Computed values

Crystal, Space group, Case, Functional, Remark, Substitutional energy [eV]
hexagonal Cu₂Hf₃Zn₃, P-62m, "Cu-site Fe, 1/6 substitution", DFT-PBEsol, -, -0.7
trigonal Ba₂S₃Sr, P-3m1, "Ba-site Y, 1/18 substitution", vdW-DF2, doubtful: it includes the strain energy of another functional's geometry, 0.9